Simulation summary

According to revTPSS, cubic Si5Ge3 (P-43m, no. 215) has an alloy formation energy referenced to the Fd-3m phases of germanium and silicon of 26.21 meV/atom.